Compound; Symmetry; Case; experiment; Theory; Result
iron dinitride (FeN₂); Pnnm, #58; -; -; r2SCAN meta-GGA; "volumetric mass density 5.77 g/cm3; decomposition energy ΔEd (compound minus competing phases) 269 meV per atom; cohesive energy 4.58 eV/atom; electronic density of states at the Fermi level N(EF) 0.22 per eV per atom"
Li4Cu4O5; I4mm; -; -; r2SCAN meta-GGA; "volumetric mass density 4.45 g/cm3; decomposition energy ΔEd (compound minus competing phases) 104 meV per atom; cohesive energy 4.00 eV/atom; electronic density of states at the Fermi level N(EF) 0.08 per eV per atom"
Fe2CoH; Immm; -; -; r2SCAN meta-GGA; "volumetric mass density 7.73 g/cm3; decomposition energy ΔEd (compound minus competing phases) 149 meV per atom; cohesive energy 4.07 eV/atom; electronic density of states at the Fermi level N(EF) 0.46 per eV per atom"
Ta₂TiGe₂; P4/mbm, #127; no spin; -; r2SCAN meta-GGA; "volumetric mass density 11.36 g/cm3; cohesive energy 6.15 eV/atom; electronic density of states at the Fermi level N(EF) 0.262 per eV per atom"
ScLaOSe₂; P2₁/m, #11; -; -; r2SCAN+rVV10; "volumetric mass density 5.28 g/cm3; decomposition energy ΔEd (compound minus competing phases) 16 meV per atom; cohesive energy 6.15 eV/atom"
PbPdF4; I4/mcm; -; density = 6.92 g/cm³ (KBrF4 type, X-ray); optB86b-vdW; "volumetric mass density 6.83 g/cm3; decomposition energy ΔEd (compound minus competing phases) -16 meV per atom"
La2GeI2; Pnma; -; -; r2SCAN+rVV10; "volumetric mass density 5.97 g/cm3; decomposition energy ΔEd (compound minus competing phases) 119 meV per atom; cohesive energy 4.46 eV/atom; electronic density of states at the Fermi level N(EF) 0.04 per eV per atom"
minium (red lead); -; -; density = 9100 kg/m³ (minium), cohesive energy = 3.3927 eV per atom (tetragonal, 0 K); r2SCAN meta-GGA; "volumetric mass density 8.67 g/cm3; decomposition energy ΔEd (compound minus competing phases) -26 meV per atom; cohesive energy 4.00 eV/atom"